Simulation summary

Ti3Mo2Co [No. 123] by mBEEF => magnetic moment 0.02 μB per atom
CoNi3Al2 [No. 10] by optB88-vdW => magnetic moment 0.25 μB per atom
LaCo2GeP [No. 107] by WC => magnetic moment 0.28 μB per atom
CoCu2In2 [No. 156] by HSE12s (remark: doubtful) => magnetic moment 0.39 μB per atom
GdGa3O6 [No. 146] by DFT-r2SCAN => magnetic moment 0.70 μB per atom
Fe2CoZn [No. 99] by DFT-HSE06 => magnetic moment 1.80 μB per atom
rhombohedral lanthanum iron oxide, +1.2% biaxial strain in the (0001) plane by AM05 => magnetic moment 0.76 μB per atom; vs expt.: unstrained LaFeO3 (orthorhombic perovskite, Pnma): saturation moment per atom = 0.0088 μB (single crystal, in a saturating field, weak ferromagnetic moment of canted antiferromagnet)
Cu2WBr6 [No. 148] by r2SCAN+rVV10 => magnetic moment 0.22 μB per atom